DFT results

When CdZnSe2 (Pna21) is calculated with r²SCAN+rVV10, the density is 5.52 g/cm³, the energy relative to competing phases is 5 meV atom⁻¹ and the energy of cohesion is 2.88 eV/atom.